Computed values

Task: estimate the PBEsol result for the (11-20) surface of Ti4GaGeN2 [P-6m2] (6.0 Å film).
Answer: WF 3.55 eV

Q: What does rVV10 give for a 2D form of Ta₂W₂S₇Se [Cm, No. 8] (2-layer) (remark: doubtful)?
A: The WF is 5.82 eV.

Q: What does PBEsol give for a (11-20)-oriented surface of Cu₄Al₃ [R3m, No. 160] (5.4 Å thick film)?
A: The WF is 4.34 eV.

Q: What does rev-vdW-DF2 give for a (010)-oriented surface of TaNbNi₂Al₄ [Cm, No. 8] (9.4 Å thick film)?
A: The WF is 4.45 eV.